First-principles data

| formula | case | theory | remark | Bader charge Q_B (reacting O, TS) [e] | Bader charge Q_B (reacting Si, TS) [e] | Bader charge Q_B (reacting Cl, TS) [e] | Bader charge Q_B (reacting H, TS) [e] |
|---|---|---|---|---|---|---|---|
| amorphous SiO2 functionalized with Si-CH3 at 4.1 groups per nm² | etch step (*O)2Si(CH3)2 + HCl(g) → (*O)SiCl(CH3)2 + *OH (HCl breaking the Si-O back bond), fourfold-coordinated Si, initially 1.64/1.65 Å from its O neighbors and 1.84/1.85 Å from its C neighbors, 1.65 Å bond dissociates, 1.45 nm² simulation cell | r²SCAN+rVV10 | one patch of a glass that a learned potential made; one site of one small amorphous model; charges from the smooth valence density | -1.53 | 2.88 | -0.74 | 0.68 |